Computed values

At the r2SCAN level, substitutional Si on the Ru site at the RuAl(110)/Ti(0001) coincidence interface (one solute atom per 1.26 nm², matched at 10:18 surface cells, rotated by 5.3°, Ti strained by -2.2% and -4.2%) (remark: this method missed its lab check; an idealized interface, with no sites tried inside the Ti; the conductor would break within itself first) shows a Rice-Wang embrittlement energy per solute atom, signed negative for embrittlers and positive for cohesion enhancers, solute ending up on the RuAl fracture surface of -1.45 eV and a ΔW<sub>sep</sub> (solute on the RuAl fracture surface) of -0.18 J m⁻².
According to r2SCAN, Cl at the (21-31) twin boundary in hcp Ru (one solute atom per 0.93 nm²) (remark: only its sign was checked against measurements; the host has moments that may be an artifact) has a Rice-Wang change in work of separation per solute atom, solute left in its as-cleaved position (negative if embrittling) of -3.73 eV and an areal change in separation energy caused by the solute, with no solute rearrangement to other sites on the fracture surface of -0.64 J m⁻².
At the PBEsol level, Mn on the Mo site at the coincidence interface between tetragonal MoSi<sub>2</sub>(110) and Ta-terminated TaN(0001) in the WC structure (one solute atom per 0.71 nm², matched at 4:9 surface cells, rotated by 0.1°, TaN strained by 2.8% and 2.5%) (remark: the same calculation in r2SCAN missed its lab check; an idealized interface, with no sites tried inside the TaN; the conductor would break within itself first) shows a Rice-Wang embrittlement energy per solute atom, signed negative for embrittlers and positive for cohesion enhancers, solute ending up on the TaN fracture surface of 2.27 eV.
According to r2SCAN, Cu on the Al site at the coincidence interface between Al<sub>3</sub>Sc(111) and N-terminated TaN(0001) in the WC structure (one solute atom per 0.87 nm², matched at 1:4 surface cells, rotated by 0°, TaN strained by -1.6% and -1.6%) (remark: this method missed its lab check; an idealized interface, with no sites tried inside the TaN; the conductor would break within itself first; the fracture surfaces are metastable) has a Rice-Wang embrittlement energy per solute atom, signed negative for embrittlers and positive for cohesion enhancers, solute ending up on the Al<sub>3</sub>Sc fracture surface of 0.39 eV and a ΔW<sub>sep</sub> (solute on the Al<sub>3</sub>Sc fracture surface) of 0.07 J m⁻².